wurtzite-type GaN substituted with magnesium on 6.25% of the cation sites and compensating nitrogen vacancies on 2.08% of the nitrogen sites (zero stress, one Ga45Mg3N47 special quasirandom structure (SQS), single-domain) was studied in DFT-LDA (remark: not checked against measurements), where its C11 equals 329 GPa, its C12 equals 129 GPa, its C13 equals 97 GPa, its C33 equals 369 GPa and its C44 equals 86 GPa.

[Ta(H2P2O7)(OH)3(H2O)]⁰(aq) (octahedral, singlet, ligand bound by 2 phosphoryl O, protonated at phosphoryl O ×2; ligand, in any protonation state: pyrophosphate) was studied in ωB97M-V/SMD//B3LYP-D4 with 12 explicit outer waters, where its net IAO charge on the outer-sphere waters equals 0.41 e.

Nb incorporated on the C sublattice in 3C-silicon carbide was studied in G₀W₀@r²SCAN + r²SCAN relaxation energies (remark: less sure for a partly filled d or f shell; an unsure finite-size correction; a charge may not be stable; not converged with the cell's size; not checked against measurements), where its (+3/+2) thermodynamic transition level above the valence band edge equals 0.62 eV.

SiI4 adsorbed on Si(100)-(2×1), with one OH and one H on each dimer, and every OH on the same side of the row (coverage 0.85 per nm², intact) was studied in rev-vdW-DF2//r²SCAN+rVV10 (remark: not checked against measurements), where its binding energy to the surface (negative if bound) equals -0.62 eV.

the gas-phase dissociative ionization e⁻ + Mg(NH2)(OiPr) → Mg(OiPr)⁺ (rearranged) + NH2 + 2 e⁻ was studied in r²SCAN-D4//ωB97X-D3(BJ) (remark: not checked against measurements), where its E_th (thermochemical, 0 K) equals 10.42 eV.

Cl occupying Ni sites at a symmetric tilt boundary in CsCl-type NiAl (Σ = 5, boundary plane (210), tilt axis [001]) (2.73 solutes per nm² of boundary) was studied in LAK + Landauer transport (remark: the same calculation in r2SCAN missed its lab check on pure metals' clean boundaries; the solute changed the boundary's structure; may not be converged), where its solute-induced increase in specific grain boundary resistance equals 0.498 fΩ m², its specific resistance (resistance × area) equals 1.35 fΩ m², its average reflection probability R equals 57.7 % and its specific Landauer conductance (per unit area) equals 0.4279 ×10¹⁵ S/m².

Within rev-vdW-DF2, the transfer of one chlorine atom from adsorbed MoO2Cl2 to the Mo/N-terminated β-Mo2N(001) surface to leave adsorbed MoO2Cl (remark: this method puts whole depositions too far uphill) is found to have a ΔE_r (each adsorbed species calculated separately) of 0.34 eV.

Within ωB97M-V//ωB97X-D3(BJ), gaseous BMeF2 (name: difluoro(methyl)borane) is found to have a C(2p) character of the hole left by vertical ionisation of 48 %, a F(2p) character of the hole left by vertical ionisation of 32 %, a H(1s) character of the hole left by vertical ionisation of 7 %, a B(2s) character of the hole left by vertical ionisation of 5 % and an RMS radius of the orbital vacated by vertical ionization of 1.5 Å.

An O atom (bonded to 1 In and 3 Zn; to 1 In and 4 Zn without the defect; 3.90 Å from the defect) at interstitial H (charge -1; as H on metal; nearest metals Zn at 1.6 Å, Zn at 1.9 Å, In at 2.7 Å, Zn at 2.9 Å and Zn at 2.9 Å) in a-InZnO (In:Zn = 1:3) was studied in r2SCAN meta-GGA (remark: not checked against measurements; a learned potential made the glass; usually not the lowest form at this charge; includes a lasting rearrangement of the glass; without the cell's charged background, about 0.2 eV higher per unit of positive charge; with the core hole its sign may differ), where its O 1s XPS binding energy shift (initial-state approximation) referenced to the mean of all O sites in the defect-free film equals -0.25 eV and its initial-state O 1s core-level shift (CLS) from the same atom's binding energy in the pristine structure equals -0.19 eV.

Within PBEsol ΔSCF on r²SCAN+rVV10 geometries, a surface Co atom (bonded to 7 Si, and to Si of the adsorbate; 0.5 Å below the adsorbate-free surface's top heavy atom) beside reacted SiH4 (split into SiH3 (on Co) and H (on Co and Si)) on uncovered (111) face of CoSi2 with a terminal silicon–cobalt–silicon trilayer (coverage 0.91 × 10¹⁴ cm⁻²) (remark: its lab check passed, but had no case like this; other products may be lower) is found to have a Co 2p3/2 BE shift from the substrate signal of -0.03 eV.

a shorted capacitor of wurtzite AlN (0001) between NiAl(110) electrodes (8 cation planes thick, CsCl-type NiAl strained to fit the film, abrupt single-domain model) was studied in RPBE on r²SCAN+rVV10 geometries (remark: the same calculation in HSE06 missed its lab check; the electrode is strained by up to 6.0%), where its Φ_n (P pointing away from the interface) equals 1.95 eV, its electron SBH at the interface on the head side of the polarization vector equals 2.39 eV, its hole Schottky barrier height with polarization pointing away from the interface equals 2.41 eV and its Schottky barrier for holes Φ_Bp (P toward the contact) equals 1.96 eV.

Substitutional N neighboring substitutional Si in germanium (Ge) (Cs-symmetric defect with net charge 0, using measured cell parameters) was studied in HSE06 hybrid DFT, where its Si-N bond distance at the defect in the 64-site cell with one k-point equals 1.798 Å.